## clean Ru(0001), trimethylaluminium adsorbed on a full inhibitor layer of acetic acid (bound by AcOH → C2H3O2* + ½ H2; 7.6 per nm²), less one molecule per cell,, 1.57 nm² periodic slab model
r2SCAN+rVV10 results
remark: the inhibitors move aside, over an unknown barrier
shortest distance from the molecule's Al to an inhibitor's O: 1.86 Å
precursor Al height above the top non-hydrogen atom of the undisturbed layer: 1.8 Å
Q_Bader(adsorbate): 0.01 e

## bare Cu(111), isopropoxodimethylaluminium adsorbed on a full inhibitor layer of acetylacetone (enol) (bound by Hacac → C5H7O2* + ½ H2; 2.7 per nm²), 1.48 nm² cell
r2SCAN+rVV10 results
remark: the inhibitors move aside, over an unknown barrier
shortest distance from the molecule's Al to an inhibitor's O: 1.84 Å
precursor Al height above the top non-hydrogen atom of the undisturbed layer: 0.5 Å
Q_Bader(adsorbate): 0.09 e